Computed values

Calculations on Li5(PO4)F2 in Amm2 with DFT-r2SCAN yield an energy of formation of -2.74 eV/atom.
Calculations on InAlBi2 intermetallic in I-42d with r2SCAN+rVV10 yield an energy of formation of -0.01 eV/atom.